Computed values

At the RPBE//r2SCAN+rVV10 level, the reaction GeH4(g) → GeH3* + H* (dissociative adsorption) at two neighbouring atoms of a step's edge (bare Si and bare Si) on Si(001)-(2×1) with SB steps lacking rebonded edge atoms and H passivation away from the reaction site (periodic surface cell, 4.73 nm²) (remark: not checked against measurements) shows an energy of adsorption before reaction, with negative values for bound states of 0.19 eV and an energy of reaction, from isolated reactants to product of -1.80 eV.